DFT results

Q: What does HSE06 + spin-orbit coupling give for Hg0.125Cd0.5625Mg0.3125Te/Hg0.0625Mg0.9375Te on CdTe(001)?
A: The E_c(Hg0.0625Mg0.9375Te) - E_c(Hg0.125Cd0.5625Mg0.3125Te) is 0.760 eV, the E_v(Hg0.125Cd0.5625Mg0.3125Te) - E_v(Hg0.0625Mg0.9375Te) is 0.443 eV, the calculated bandgap of Hg0.125Cd0.5625Mg0.3125Te is 1.48 eV and the calculated bandgap of Hg0.0625Mg0.9375Te is 2.68 eV.